## Cu4La3P4F2 in I4/mmm
DFT-r2SCAN results
elastic modulus c11: 209 GPa
elastic modulus c12: 48.7 GPa
elastic modulus c13: 78.7 GPa
elastic modulus c33: 144 GPa
elastic modulus c44: 48.7 GPa
elastic modulus c66: 49.1 GPa